Calculations on Ca2Cu8SbAs3 (Amm2) with DFT (PBEsol) yield an average volume per atom of 15.9 Å^3/atom.